DFT results

## F4H3K (space group R-3c, No. 167), p-type conduction
r2SCAN + spin-orbit coupling results
remark: The holes are so heavy that they may hop rather than move in bands, which the calculation assumes
thermopower S with 1e+18 carriers/cm³ at 300 K: 885 μV K⁻¹
thermopower S with 1e+19 carriers/cm³ at 300 K: 686 μV K⁻¹
thermopower S with 1e+20 carriers/cm³ at 300 K: 488 μV K⁻¹
thermopower S with 1e+21 carriers/cm³ at 300 K: 292 μV K⁻¹

## CrO4Rb2 (space group Pnma, No. 62), n-type conduction
r2SCAN + spin-orbit coupling results
remark: The electrons are so heavy that they may hop rather than move in bands, which the calculation assumes
thermopower S with 1e+18 carriers/cm³ at 300 K: -754 μV K⁻¹
thermopower S with 1e+19 carriers/cm³ at 300 K: -556 μV K⁻¹
thermopower S with 1e+20 carriers/cm³ at 300 K: -359 μV K⁻¹
thermopower S with 1e+21 carriers/cm³ at 300 K: -167 μV K⁻¹

## O14PtSi2Sr8 (space group C2, No. 5), n-type conduction
r2SCAN + spin-orbit coupling results
thermopower S with 1e+18 carriers/cm³ at 300 K: -707 μV K⁻¹
thermopower S with 1e+19 carriers/cm³ at 300 K: -508 μV K⁻¹
thermopower S with 1e+20 carriers/cm³ at 300 K: -310 μV K⁻¹
thermopower S with 1e+21 carriers/cm³ at 300 K: -103 μV K⁻¹

## beta-BBO (B2BaO4), p-type conduction
HSE06 + spin-orbit coupling results
remark: The holes are so heavy that they may hop rather than move in bands, which the calculation assumes
thermopower S with 1e+18 carriers/cm³ at 300 K: 720 μV K⁻¹
thermopower S with 1e+19 carriers/cm³ at 300 K: 521 μV K⁻¹
thermopower S with 1e+20 carriers/cm³ at 300 K: 323 μV K⁻¹
thermopower S with 1e+21 carriers/cm³ at 300 K: 127 μV K⁻¹